Simulation summary

We ran CCSD(T)//ωB97X-D3(BJ) on the gas-phase dissociative ionization e⁻ + ZnMe(NEtMe) → ZnMe⁺ + NEtMe + 2 e⁻ (remark: not checked against measurements) and found that its thermochemical reaction threshold ΔE(0 K) is 10.49 eV.
When PdGa in P213 (r2SCAN structure) is calculated with r2SCAN meta-GGA, the Sharvin conductance per unit area through the (001) plane is 0.474 ×10¹⁵ S/m², the Sharvin conductance per unit area through the (110) plane is 0.451 ×10¹⁵ S/m² and the Sharvin conductance per unit area through the (111) plane is 0.472 ×10¹⁵ S/m².
When Cl on O's site in amorphous InGaZnO4 (cooled at 3 K/ps) (charge -1, as a chloride ion, with two electrons trapped near it, with Cl bonded to In at 2.47 Å, Ga at 2.57 Å) is calculated with r2SCAN meta-GGA (remark: a learned potential made the glass; the ion has left its site, so it's more like an interstitial near a neutral vacancy; in a larger cell the conduction band may take its electrons), the highest local vibrational mode frequency of the defect (harmonic, frozen host) is 284 1/cm and the net Bader charge of that chlorine atom is -0.67 e.
When a pair of neutral Li and Cs atoms in vacuum (lowest-lying state found, measured from the free-atom dissociation limit) is calculated with scalar-relativistic r2SCAN (remark: not checked against measurements), the two-body interaction energy at 0.1 Å separation is 10933.1 eV, the two-body interaction energy at 0.125 Å separation is 7569.1 eV, the two-body interaction energy at 0.15 Å separation is 5541.5 eV, the two-body interaction energy at 0.2 Å separation is 3282.9 eV, the two-body interaction energy at 0.25 Å separation is 2079.1 eV and the two-body interaction energy at 0.3 Å separation is 1381.7 eV.